DFT results

| Compound | Symmetry | System | Functional | Remark | Result |
|---|---|---|---|---|---|
| Ga7As4Sb3 | R3m | - | r2SCAN meta-GGA | - | volume 25.4 Å³/atom |
| C2H2O4 | P21/c | at 2 GPa | rVV10 | - | lowest optical phonon at the zone centre (negative if imaginary) 83.98 cm⁻¹ |
| Sc2TiN3 | Immm | on the lattice of Sc2ZrN3 | PET-OMAD-S (machine-learned potential) | without LO-TO splitting | highest zone-center phonon frequency 547 cm-1 |
| NbMoSe2Te2 | P3m1 | - | optB88-vdW | - | calculated band gap 0.00 eV |